crystal	symmetry	case	method	volume [Å³/atom]
LaCoAl₅	P4/mmm	at 6 GPa	AM05	17.1